DFT results

Task: estimate the ωB97X-D3(BJ) result for gaseous Ge(SiCl3)Cl3⁻ (doublet, anion of: trichloro(trichlorosilyl)germane).
Answer: minimum spin population (Hirshfeld) of a terminal chlorine atom bound to the central germanium 0.07 and max. Hirshfeld spin on one terminal Cl atom at the central Ge 0.20